Calculations on the (110) face of CuCoAl2 (P4/mmm) (8.0 Å film) with RPBE yield a workfunction of 4.59 eV.